Simulation summary

Compound  Symmetry  Case  Theory  Remark  Result  observed
Ca2NF  Pmmn  -  HSE06  -  theoretical E_gap 3.08 eV  -
α-P₂Zn₃  P4₂/nmc  -  r2SCAN  -  shear modulus G 39 GPa; Young's modulus 100 GPa  Young's modulus = 76.4 GPa (polycrystal, ultrasonic wave velocities)
cubic MgOsRuW  F4̄3m  -  r2SCAN  -  formation energy -0.12 eV atom⁻¹  -
Sc2HfGa  P-3m1  -  r2SCAN  -  volume 20.8 A^3/atom  -
RbLa2Au4  I4/mmm  -  r2SCAN  -  volume 28.2 A^3/atom  -
monoclinic Cu₃HgISe₄₈Ti₂₄  Pm  -  r²SCAN+rVV10  -  layer exfoliation energy 6.5 meV/Å^2  -
orthorhombic BaGa₄Se₇  Pmn2₁  -  r²SCAN+rVV10  -  net magnetization 0.00 μB per atom  -
tetragonal GeHgP₄SnZn  I4̄  -  r²SCAN+rVV10  -  shear modulus G 42 GPa; Young's modulus 108 GPa  -
orthorhombic Ge₂SiSn  Cmcm  -  r2SCAN  -  ρ 4.86 g/cm³; energy above the lowest-energy combination of other phases 63 meV/atom; cohesive energy of the solid 3.86 eV atom⁻¹  -
tetragonal BeLi₂Pd₂  I4/mmm  (001) face, sites: 2  RPA, on RPBE's structures  -  adsorption energy ΔE_ads of H at the random-phase approximation (RPA) level -0.45 eV; CO adsorption energy E_ads calculated within the random-phase approximation (RPA) -0.10 eV; RPA relative adsorption energy E_ad(H) − E_ad(CO) -0.35 eV  -
Ag8V7MoF48  C2/m  -  r2SCAN  the magnetic order is undecided  net magnetization 0.02 μB per atom  -
trigonal As₆CaIn₅LaSr  P3m1  (112̄0) face  RPBE  -  E_ads(N) from RPBE 0.30 eV  -
monoclinic AgF₆V  C2/m  -  r2SCAN  -  formation energy -2.55 eV atom⁻¹  -
cubic AgIrO₃  F4̄3m  -  r2SCAN  -  formation energy -0.61 eV atom⁻¹  -
eskolaite (Cr₂O₃)  -  -  r²SCAN+U  -  ρ 5.20 g/cm³; energy above the lowest-energy combination of other phases -156 meV/atom  density = 5.224 g/cm³ (eskolaite, X-ray density from cell volume, diffraction)
tetragonal BeHgTe₂  P4̄2c  -  r²SCAN+rVV10  -  net magnetization 0.00 μB per atom  -